Calculated properties

With r2SCAN+rVV10//rev-vdW-DF2, we obtain for Zn(C2H5)2* dissociating to Zn(C2H5)* + C2H5* on Mo(110) carrying 2.3 preadsorbed (Cp) per square nanometre (supercell area of 1.75 nm²) (remark: the same calculation in rev-vdW-DF2 missed its lab check on clean surfaces' barriers; no saddle was found on the path; the clean surface's cell may differ in width) a difference in the proposed energy profile's maximum, precovered minus clean surface, with the gas phase as energy zero of 0.18 eV.
With r2SCAN molecular dynamics, we obtain for the recoil ejection of SiO2(OH)2 from the surface of Si0.5Ge0.5(100)-(2×1) with one H per dimer atom plus 13.1 additional O per nm² (kick along the outward normal to the group SiO2(OH)2 as a whole with ligands that it shared with its neighbours, which has 1 O-Ge and 1 O-Si bonds to the surface and whose Si lies 1.80 Å below the highest atom, 1.22 nm² cell at 0 K, one trajectory after a recoil of 12.43 eV, the departing fragment being the kicked atoms with any ligands that hung on them, less any that have broken away) (remark: may be off, as the trajectory didn't conserve energy well) a decelerating force on the departing fragment at 184.32 fs of 0.11 eV/Å.
Calculations on a Ga atom (bonded to 4 O and 1 H; to 4 O without the defect; 1.65 Å from the defect) at interstitial H (charge -1; as H on metal; nearest metals Ga at 1.6 Å, Ga at 1.6 Å, Ga at 2.9 Å, Ga at 3.0 Å and Ga at 3.3 Å) in amorphous Ga-Zn oxide (Ga:Zn = 5:1) with DFT (r2SCAN) (remark: such values missed their lab check; a learned potential made the glass; usually not the lowest form at this charge) yield a ⁷¹Ga quadrupole coupling constant (C_Q) of 19.0 MHz and an electric field gradient asymmetry parameter of 0.72.
With r2SCAN on r2SCAN+rVV10 geometries, we obtain for 2H-MoS2 (P63/mmc) with Zr on 12.5% of the Mo sites (2.3×10²¹ cm⁻³) (bulk layered crystal, periodic array of neutral dopants, at the undoped r2SCAN+rVV10 lattice, no spin-orbit coupling) (remark: the same calculation in HSE06 missed its lab check) a calculated Eg(charged) − Eg(neutral) for the undoped host with as many holes in jellium of 0.032 eV, a conductivity effective mass of the undoped host with an equal hole concentration in jellium of 1.11 m_e and an unscreened Drude plasma frequency of the pure host with equivalent jellium-compensated hole doping of 2.39 eV.
With r2SCAN+rVV10, we obtain for the band of the O-H stretch of weakly hydrogen-bonded OH bonded to Si (the lower in wavenumber of 2 such; one mode per cell) at the reacting site before the step O-H* + Ir(EtCp)(cod) → O-Ir(cod)* + EtCpH (cod = 1,5-cyclooctadiene) on α-cristobalite SiO2(101) with 4.9 single silanols per nm² (1.6 nm² cell) a mean bond length ⟨r⟩ of the stretching bonds of 0.968 Å, a Cartesian interatomic force constant along the bond of 47.1 eV/Å² and a hydrogen-bonding distance r(H···O) of 2.30 Å.
Calculations on a surface O atom (bonded to Hf, and to Zr of the adsorbate; accepting an H bond from O; level with the adsorbate-free surface's top heavy atom) beside the adsorbed product of the step O-H* + ZrCp(NMe2)3 → O-Zr(C5H5)(NMe2)2* + HNMe2 on hydroxylated (-111) face of monoclinic-phase HfO2 bearing 2.3 terminal and 2.3 bridging OH groups per square nanometer (at a coverage of 0.76/nm²) with r2SCAN+rVV10 (remark: the product may have lower forms) yield an internuclear distance of the oxygen-hafnium bond of 2.02 Å, an O–Zr bond length to the adsorbate of 1.95 Å and a H···A distance as acceptor A in O–H···A of 1.86 Å.
Calculations on a free-standing wurtzite (P6_3mc) AlN(0001) slab with 7 cation layers (2×2 lateral cell, 3 adsorbed OH⁻ on the positive polar face and 3 H⁺ on the negative one, 1 Y on Al sites per 33 Å² in the central layers of the film) with r2SCAN+rVV10 (remark: not checked against measurements) yield a mean doping-induced bond-vector change in cation layer 1 from the positive polar face of 0.02 Å, a mean doping-induced bond-vector change in cation layer 2 from the positive polar face of 0.05 Å, a mean doping-induced bond-vector change in cation layer 3 from the positive polar face of 0.11 Å, a mean doping-induced bond-vector change in cation layer 4 from the positive polar face of 0.15 Å, a mean doping-induced bond-vector change in cation layer 5 from the positive polar face of 0.06 Å and a mean doping-induced bond-vector change in cation layer 6 from the positive polar face of 0.01 Å.
Calculations on one CH4 molecule in a-GeS2 (at one supercell's bottleneck, with a closest H–S contact of 2.69 Å and its centre 2.02 Å from the nearest atom of the empty host) with transition-state theory on r2SCAN+rVV10 (remark: not checked against measurements; a learned potential made the glass; the top is approximate, as no saddle converged; uncertain by an order of magnitude or more; a real film may be far more permeable) yield a log₁₀[P/(mol m⁻¹ s⁻¹ Pa⁻¹)] (that cell, dilute gas, 25 °C) of -25.5, a log₁₀[P/(mol m⁻¹ s⁻¹ Pa⁻¹)] (that cell, dilute gas, 200 °C) of -21.3 and a log₁₀[P/(mol m⁻¹ s⁻¹ Pa⁻¹)] (that cell, dilute gas, 400 °C) of -19.1.
Calculations on a Hf-for-Al substitution in AlN (charge 0, spin 1/2, about Cs symmetry, nucleus: Hf with 5 N at 2.02 to 2.94 Å, part of the defect and with the most spin) with hybrid DFT (HSE06) (remark: hardly checked against measurements for such a metal; the orbital term is left out, and may be large; the isotropic part lacks core polarization) yield a ¹⁷⁷Hf HFC principal value Aii (lowest in magnitude) of 89.0 MHz, a hafnium-177 hyperfine interaction tensor eigenvalue with the middle absolute value of 92.5 MHz and a largest-magnitude principal value of the ¹⁷⁷Hf hyperfine tensor of 166 MHz.
With r2SCAN+rVV10, we obtain for the band of the rock of NH2 bonded to Si (4 modes per cell) at the reacting site after the step N-H* + SiMe3(NMe2) → N-SiMe3* + HNMe2 on Si3N4 (amorphous, surface NH2: 4.3 nm⁻², surface NH: 4.3 nm⁻²) (1.2 nm² surface cell) (remark: not checked against measurements; one small patch, and a learned potential made the glass; the product may have lower forms) an integrated IR absorption intensity per cell, polarised along the surface normal of 2.3 km/mol.
With r2SCAN+rVV10//rev-vdW-DF2, we obtain for the reaction SiH2I2* → SiHI2* + H* on Si-terminated tetragonal MoSi2(112) precovered with 1.8 C6H6 per nm² (supercell area of 1.65 nm²) (remark: the same calculation in rev-vdW-DF2 missed its lab check on clean surfaces' barriers; the clean surface was searched harder than the layer; the clean surface's cell may differ in width) a transition-state destabilisation relative to the clean surface, both energies referenced to the gas (positive = less stable) of 0.02 eV.
With DFT (r2SCAN), we obtain for an H atom (neighbours Ga at 1.73 Å (which has 3 O), In at 1.91 Å (3 O); nearest O at 2.58 and 2.66 Å) at an O vacancy holding one H (charge 0; as H on metal; the missing O was bonded to 2 In and 1 Ga; nearest metals In at 1.7 Å, Ga at 2.0 Å, In at 2.2 Å, Zn at 3.8 Å and In at 3.9 Å) in amorphous In-Ga-Zn oxide (In:Ga:Zn = 2:1:1) (remark: not checked against measurements; a learned potential made the glass; it may ionize in a larger cell; this form is never the stable one in HSE06) a ¹H Fermi contact hyperfine coupling of 227 MHz, a ¹H A-tensor principal value (smallest by absolute value) of 222 MHz, an intermediate-magnitude principal value of the ¹H hyperfine tensor of 226 MHz and a strongest principal hyperfine coupling to the hydrogen-1 nucleus of 235 MHz.
Calculations on an ordered monolayer of the phosphonic acid C8H19O3P (R-PO(OH)2 → RPO3H* + H*, R = octyl, H* on a surface anion) on adsorbate-free hexagonal-phase La2O3(0001) (2.99 molecules/nm², 2 per cell) with rev-vdW-DF2 (remark: this kind of calculation missed its lab check; such changes were mostly too negative; protons moved, so the layer isn't quite the equation's product; includes a rearrangement of the surface) yield a work function change upon coating (vacuum level shift, no band bending) of -0.45 eV.
Calculations on the pre-reaction complex of the gas-phase protolysis W(NH2)3F3 + NH3 → W(NH2)4F2 + HF (singlet spin state) with PBE0-D3(BJ)//ωB97X-D3(BJ) (remark: not checked against measurements) yield a ΔH_298 with respect to the isolated reactants of -23.1 kJ mol⁻¹.
With DFT (r2SCAN), we obtain for an O atom (bonded to 2 In and 1 Ga; 2.77 Å from the defect) (the higher in shift of 2 such) at an O vacancy (charge +2; the missing O was bonded to 2 In and 1 Ga; nearest metals Ga at 2.1 Å, In at 2.4 Å, In at 2.4 Å, In at 3.5 Å and Ga at 3.7 Å) in amorphous In-Ga-Zn oxide (In:Ga:Zn = 3:2:1) (remark: not checked against measurements; a learned potential made the glass; without the cell's charged background, about 0.2 eV higher per unit of positive charge; with the core hole its sign may differ) an initial-state O 1s binding energy relative to the average for oxygen in the defect-free film of -0.04 eV and an initial-state O 1s core-level binding energy shift relative to the same atom in the defect-free structure of 0.28 eV.
With PBE0-D3(BJ)/SMD//B3LYP-D4, we obtain for the aqueous YCl2(H2O)-OY(OH)2(H2O) + HF reaction (Y–O cleavage, Y2O3 cluster model) (3 addl. explicit H2O, 1 M etchant, alt. path (not lowest found), ligand association at the metal first) (remark: this method missed its lab check; the metal has fewer neighbors than in many solids, so may react far more easily than its film; the metal may hold too few waters; ωB97M-V's barriers on metals are below measured ones; forms with a further bridge, which can be much lower, were left out) a Gibbs free energy of activation ΔG‡ at 25 °C for the greatest climb from the reactants or any previously reached minimum of 46.6 kJ mol⁻¹.
With ωB97M-V//ωB97X-D3(BJ), we obtain for gaseous Mo(CO)5(PH3) (name: pentacarbonyl(phosphine)molybdenum) a proportion of C 2p character in the extra electron's orbital at the fragmented anion geometry of 44 %, a proportion of Mo 4d character in the extra electron's orbital at the fragmented anion geometry of 19 %, a proportion of O 2p character in the extra electron's orbital at the fragmented anion geometry of 18 %, a proportion of P 3p character in the extra electron's orbital at the fragmented anion geometry of 6 %, an excess-electron MO character beyond the occupied free-atom AO shells in the dissociated anion of 7 % and a ⟨r²⟩^(1/2) of the extra electron's orbital in the dissociated anion of 2.4 Å.
With LAK on r2SCAN geometries, we obtain for a Zn atom (bonded to 4 O at 1.99 to 2.10 Å) in amorphous In-Zn mixed oxide with a molar In-to-Zn ratio of 1:2 (melt-quench model no. 4, without defects) (remark: such values missed their lab check; a learned potential made the glass) a ⁶⁷Zn quadrupole coupling C_Q (eQV_zz/h) of 21.3 MHz.
With r2SCAN+rVV10 on r2SCAN geometries, we obtain for silver interstitial in amorphous La2O3 (ground-state site in each structural model, averaged over models) (remark: not checked against measurements; a learned potential made the glass) a charge-state transition level (−1/+1) referenced to the VBM of 2.24 eV.
With ωB97M-V/C-PCM//B3LYP-D4, we obtain for the Si-C bond-breaking step in the wet etch of Si(OSiH3)2(OH)-CH3 (low-k organosilicate glass cluster model) by aqueous F⁻ with NH4⁺ (direct reaction with 1 M pre-associated etchant without forming an adduct, 3 extra explicit solvent waters) (remark: this method missed its lab check) a Gibbs free energy of activation ΔG‡ at 25 °C for the greatest climb from the reactants or any previously reached minimum of 181.5 kJ mol⁻¹ and a log10 of the per-bond transition state theory rate in s⁻¹ at 25 °C with 1 M preformed etchant complex of -19.0.
Calculations on a K-for-Al substitution in ordered AlSb0.5As0.5 (No. 115) (ordered alloy) with DD-RSH-CAM (remark: a charge may not be stable) yield a 0–0 transition energy for electron capture starting from charge state 0 of 0.81 eV, an E_rel (e⁻ capture at q = 0) of 0.16 eV, an average phonon energy for electron capture in charge state 0 of 25 meV, a classical activation energy for non-radiative electron capture by a centre of charge 0 of 0.64 eV, a PL peak position for radiative electron capture by the 0 charge state of 0.65 eV and an emission FWHM at 300 K for electron capture in charge state 0 of 0.22 eV.
Calculations on gaseous n-C3F7 (name: heptafluoropropyl radical) with G0W0@ωB97X-D3(BJ)//ωB97X-D3(BJ) (remark: not checked against measurements) yield an ionisation energy of occupied level 1, counted from the highest, degenerate levels grouped of 10.6 eV, an ionisation energy of occupied level 2, counted from the highest, degenerate levels grouped of 14.1 eV, an ionisation energy of occupied level 3, counted from the highest, degenerate levels grouped of 14.4 eV, an ionisation energy of occupied level 4, counted from the highest, degenerate levels grouped of 15.8 eV, an ionisation energy of occupied level 5, counted from the highest, degenerate levels grouped of 16.1 eV and an ionisation energy of occupied level 6, counted from the highest, degenerate levels grouped of 16.6 eV.
With HSE06 on r2SCAN geometries, we obtain for a Ga atom (bonded to 4 O; 3.91 Å from the defect) at interstitial H (charge +1; as a hydroxyl; nearest metals Ga at 2.4 Å, Zn at 2.6 Å, Zn at 2.6 Å, Ga at 2.8 Å and Zn at 3.1 Å) in a-InGaZnO (In:Ga:Zn = 1:3:6) (remark: such values missed their lab check; a learned potential made the glass) a ⁷¹Ga quadrupole coupling constant (C_Q) of -13.8 MHz.
With DFT (r2SCAN), we obtain for an O atom (bonded to 2 In and 2 Zn; 3.45 Å from the defect) at an O vacancy holding one H (charge +1; as H on metal; the missing O was bonded to 2 In and 1 Zn; nearest metals Zn at 1.8 Å, In at 2.1 Å, In at 2.6 Å, In at 3.7 Å and Zn at 3.8 Å) in amorphous In-Zn mixed oxide with a molar In-to-Zn ratio of 2:1 (remark: such values missed their lab check; a learned potential made the glass; includes a lasting rearrangement of the glass; the sign means little, as η is near 1) a ¹⁷O C_Q of -2.65 MHz and an electric field gradient asymmetry parameter of 0.91.